Computed values

Task: estimate the HSE06 result for wz-AlN with a cation-site Sc concentration of 4.17% (0 GPa, Al$_{46}$Sc$_2$N$_{48}$ quasirandom supercell, single configuration, one polar domain).
Answer: stiffness tensor element c$_{11}$ 392 GPa, stiffness tensor element c$_{12}$ 142 GPa, stiffness tensor element c$_{13}$ 115 GPa, stiffness tensor element c$_{33}$ 355 GPa and stiffness tensor element c$_{44}$ 119 GPa

Q: What does PBEsol give for wurtzite GaN with Li on 2.08% of the cation sites and Hf on 4.17% of the cation sites (stress-free, one quasi-random Ga45Hf2LiN48 cell, single domain) (remark: not checked against measurements)?
A: The stiffness tensor element c$_{11}$ is 323 GPa, the stiffness tensor element c$_{12}$ is 126 GPa, the stiffness tensor element c$_{13}$ is 97 GPa, the stiffness tensor element c$_{33}$ is 344 GPa and the stiffness tensor element c$_{44}$ is 85 GPa.

Task: estimate the PBEsol result for indium-doped HfO$_2$ in the polar Pca2_1 phase, In on 12.5% of cation sites with compensating V_O on 3.12% of O sites (no applied stress, random alloy modelled by one Hf$_{28}$In$_4$O$_{62}$ SQS, single-domain, axis convention: 1 the longest axis, 3 parallel to P on the fluorite-referenced branch) (remark: not checked against measurements).
Answer: stiffness tensor element c$_{11}$ 338 GPa, stiffness tensor element c$_{22}$ 366 GPa, stiffness tensor element c$_{33}$ 361 GPa, stiffness tensor element c$_{23}$ 129 GPa, stiffness tensor element c$_{13}$ 107 GPa and stiffness tensor element c$_{12}$ 141 GPa

Q: What does HSE06 give for polar orthorhombic (Pca21) ZrO2 with Zn on 3.12% of the cation sites and Mo on 3.12% of the cation sites (stress-free, one quasi-random Zr30ZnMoO64 cell, single domain, axis 1 the long one and 3 along the polarization as counted from fluorite) (remark: not checked against measurements)?
A: The stiffness tensor element c$_{11}$ is 259 GPa, the stiffness tensor element c$_{22}$ is 369 GPa, the stiffness tensor element c$_{33}$ is 369 GPa, the stiffness tensor element c$_{23}$ is 118 GPa, the stiffness tensor element c$_{13}$ is 67 GPa and the stiffness tensor element c$_{12}$ is 95 GPa.

Q: What does r2SCAN give for polar orthorhombic (Pca21) Hf0.5Zr0.5O2 with Ti on 6.25% of the cation sites ((111) film at -2% biaxial strain, one quasi-random Hf15Zr15Ti2O64 cell, single domain, axis 1 the long one and 3 along the polarization as counted from fluorite) (remark: not checked against measurements)?
A: The stiffness tensor element c$_{11}$ is 406 GPa, the stiffness tensor element c$_{22}$ is 411 GPa, the stiffness tensor element c$_{33}$ is 394 GPa, the stiffness tensor element c$_{23}$ is 134 GPa, the stiffness tensor element c$_{13}$ is 121 GPa and the stiffness tensor element c$_{12}$ is 162 GPa.

Task: estimate the r²SCAN+rVV10 result for wurtzite GaN:Be (18.8% of cation sites) with compensating N vacancies (6.25% of N sites) (0 GPa, Ga$_{39}$Be$_9$N$_{45}$ quasirandom supercell, single configuration, one polar domain) (remark: not checked against measurements).
Answer: stiffness tensor element c$_{11}$ 315 GPa, stiffness tensor element c$_{12}$ 122 GPa, stiffness tensor element c$_{13}$ 92 GPa, stiffness tensor element c$_{33}$ 350 GPa and stiffness tensor element c$_{44}$ 83 GPa

Task: estimate the LDA result for wurtzite GaN with Y on 25% of the cation sites (stress-free, one quasi-random Ga36Y12N48 cell, single domain) (remark: not checked against measurements).
Answer: stiffness tensor element c$_{11}$ 263 GPa, stiffness tensor element c$_{12}$ 135 GPa, stiffness tensor element c$_{13}$ 120 GPa, stiffness tensor element c$_{33}$ 247 GPa and stiffness tensor element c$_{44}$ 69 GPa

Q: What does r2SCAN give for wz-ZnO with a cation-site Mg concentration of 25% (0 GPa, Zn$_{36}$Mg$_{12}$O$_{48}$ quasirandom supercell, single configuration, one polar domain) (remark: not checked against measurements)?
A: The stiffness tensor element c$_{11}$ is 207 GPa, the stiffness tensor element c$_{12}$ is 122 GPa, the stiffness tensor element c$_{13}$ is 107 GPa, the stiffness tensor element c$_{33}$ is 203 GPa and the stiffness tensor element c$_{44}$ is 42 GPa.